compound	space group	case	theory	remark	result
Ni2B	I4/mcm, tetragonal	uniaxially strained by +1% along [001]	WC	-	average DOS within approximately ±0.2 eV of the Fermi level 0.599 states/eV per atom
AgAl6Sn	P4/mmm, tetragonal	-	DFT (PBEsol)	doubtful	average DOS within approximately ±0.2 eV of the Fermi level 0.436 states/eV per atom
VCu2Ge	I4/mmm	+2% uniaxial strain along [110], other dimensions held	DFT (PBEsol)	-	average DOS within approximately ±0.2 eV of the Fermi level 0.856 states/eV per atom; average Fermi velocity 3.245 10⁵ m/s; strain energy 4.586 meV per atom; uniaxial stress (+ tensile, − compressive) 5.903 GPa
EuAgAl3	I4mm, tetragonal	-	HSEsol	-	average DOS within approximately ±0.2 eV of the Fermi level 0.355 states/eV per atom; near-EF spin polarization 6.98 %; maximum atom-resolved spin moment 6.910 μB
La2Sc4As2S	Cm, monoclinic	-	DFT-LDA	-	average DOS within approximately ±0.2 eV of the Fermi level 0.997 states/eV per atom
CaTcF6	R-3, rhombohedral	ε_biax = -1% in the (0001) plane	DFT (PBEsol)	doubtful: the average over energy may be far from the value at the Fermi level itself, and can even change the other way	average DOS within approximately ±0.2 eV of the Fermi level 1.873 states/eV per atom
Hf2Mn4Al3	P-3m1, trigonal	-	PBEsol+SOC	-	average DOS within approximately ±0.2 eV of the Fermi level 0.628 states/eV per atom; maximum atom-resolved spin moment 1.404 μB; maximum absolute m_orb over all atomic sites 0.023 μB
Ti4O5	I4/m	+2% biaxial strain in the (100) plane, other dimensions held	DFT (PBEsol)	-	average DOS within approximately ±0.2 eV of the Fermi level 0.454 states/eV per atom; strain energy 13.15 meV per atom; avg. in-plane stress (+ = tension) 10.14 GPa
Cu3AsS4	P-43m, cubic	uniaxially strained by +2% along [001]	MS-B86bl	-	average DOS within approximately ±0.2 eV of the Fermi level 0.315 states/eV per atom; strain energy 1.302 meV per atom; uniaxial stress (+ tensile, − compressive) 1.369 GPa
NbWMo	C2/m, monoclinic	-	DFT (PBEsol)	doubtful: the average over energy may be far from the value at the Fermi level itself, and can even change the other way	average DOS within approximately ±0.2 eV of the Fermi level 0.486 states/eV per atom
Ni3SbI3	Pm, monoclinic	-	PBEsol+SOC	-	average DOS within approximately ±0.2 eV of the Fermi level 0.964 states/eV per atom
LaAg4Al3	R-3m, rhombohedral	in the LaPd4Al3 lattice	OFR2	-	average DOS within approximately ±0.2 eV of the Fermi level 0.391 states/eV per atom
SrPb3	Pm-3m	-	DFT (PBEsol)	doubtful	average DOS within approximately ±0.2 eV of the Fermi level 0.453 states/eV per atom; average Fermi velocity 4.619 10⁵ m/s
MnTe5	Cmmm, orthorhombic	-	DFT-LDA	not the ground state	average DOS within approximately ±0.2 eV of the Fermi level 0.513 states/eV per atom; near-EF spin polarization -21.50 %; maximum atom-resolved spin moment 3.509 μB; MAE density (easy axis if positive) 0.371 MJ/m³; M_orb for the most magnetic atomic species 0.088 μB
δ-TaN	-	at 5 GPa	DFT (PBEsol)	-	average DOS within approximately ±0.2 eV of the Fermi level 0.401 states/eV per atom; average Fermi velocity 10.09 10⁵ m/s
Ta2MoSe4Te2	P-6m2, hexagonal	-	r²SCAN+rVV10	-	average DOS within approximately ±0.2 eV of the Fermi level 0.648 states/eV per atom
VNbTiRu3	P4mm, tetragonal	-	DFT (PBEsol)	-	average DOS within approximately ±0.2 eV of the Fermi level 0.898 states/eV per atom
Mg3Y4Sn	R-3m	-	DFT-LDA	-	average DOS within approximately ±0.2 eV of the Fermi level 0.805 states/eV per atom
TaNb2W3Al2	C2, monoclinic	-	DFT (PBEsol)	-	average DOS within approximately ±0.2 eV of the Fermi level 0.970 states/eV per atom
Ru4CoAu4	I4/mmm, tetragonal	-	DFT (PBEsol)	-	average DOS within approximately ±0.2 eV of the Fermi level 1.230 states/eV per atom; near-EF spin polarization -29.26 %; maximum atom-resolved spin moment 1.940 μB
CoPtPd2Si5	P3m1, trigonal	-	OFR2	-	average DOS within approximately ±0.2 eV of the Fermi level 0.372 states/eV per atom
CuSn2Te3	Immm, orthorhombic	-	r2SCAN meta-GGA	-	average DOS within approximately ±0.2 eV of the Fermi level 0.375 states/eV per atom
AgPtCuAl5	P4mm, tetragonal	-	SCAN	-	average DOS within approximately ±0.2 eV of the Fermi level 0.282 states/eV per atom
BaSrRhPb	R3m, rhombohedral	in the BaSrRhGe lattice	DFT (PBEsol)	-	average DOS within approximately ±0.2 eV of the Fermi level 0.804 states/eV per atom; average Fermi velocity 2.625 10⁵ m/s